Computed values

LaBiFe<sub>2</sub>O<sub>6</sub> (R3), -4.5% biaxial strain in the (11-20) plane | PBE | conduction-band effective mass 1.44 m₀
ordered Ge<sub>0.25</sub>Si<sub>0.75</sub>O<sub>2</sub> (P3), -2% biaxial strain in the (11-20) plane | PBEsol | conduction-band effective mass 0.62 m₀
SnZnO<sub>2</sub> (P4mm), at 1.5 GPa | LDA | conduction-band effective mass 0.43 m₀
PbSc<sub>2</sub>Te<sub>4</sub> (R-3m) | LDA | conduction-band effective mass 0.82 m₀
ordered HgBr<sub>0.5</sub>I<sub>0.5</sub> (I4mm), +1% biaxial strain in the (110) plane | r²SCAN | conduction-band effective mass 0.31 m₀
BiPN<sub>2</sub>Cl<sub>4</sub> (Cm) | PBE+D3(BJ) (remark: doubtful) | conduction-band effective mass 1.72 m₀
MnTe (Cmc2<sub>1</sub>), +1.5% uniaxial strain along [010] | PBEsol (remark: doubtful) | conduction-band effective mass 1.02 m₀
CsLiH<sub>4</sub>SO<sub>5</sub> (Cm), +3% biaxial strain in the (001) plane, other dimensions held | r2SCAN+rVV10 | conduction-band effective mass 0.99 m₀
La<sub>2</sub>PbSnO<sub>6</sub> (R-3) | PBEsol | conduction-band effective mass 0.96 m₀
Cu2InGaO4 (Imm2) | r²SCAN | conduction-band effective mass 0.47 m₀
Ba2InNbO6 (P4/mmm), +1% biaxial strain in the (001) plane | revPBE | conduction-band effective mass 0.45 m₀
InGa5S6 (Cm) | PBE+D3(BJ) | conduction-band effective mass 0.19 m₀